Computed values

formula, space group, system, functional, remark, result
bismuth telluroiodide, "P3m1, No. 156", mobile electrons, r2SCAN + SOC, "The undoped crystal's own electrons and holes change the coefficient by 10 μV/K or more up to 10¹⁸ per cm³ at 600 K and up to 10¹⁹ at 900 K, and the second set's often at heavier doping and lower temperature too. Those values hang on the gap, and on giving electrons and holes the same relaxation time. r2SCAN usually makes a gap too narrow. HSE06 gives these bands a gap of 0.44 eV", 900 K Seebeck coefficient when doped to 1e+18 carriers per cubic centimeter -88 μV/K; 900 K Seebeck coefficient when doped to 1e+19 carriers per cubic centimeter -208 μV/K; 900 K Seebeck coefficient when doped to 1e+20 carriers per cubic centimeter -148 μV/K
silver vanadium sulfide (Ag3VS4), "Pmn2_1, No. 31", -, r2SCAN, -, ε_inf 10.0; ε_0 − ε_∞ 3.50; optical refractive index 3.17; n_max − n_min 0.122; optical reflectivity at photon energies below E_g 0.271; electronic polarizability volume 31.7 Å³ per formula unit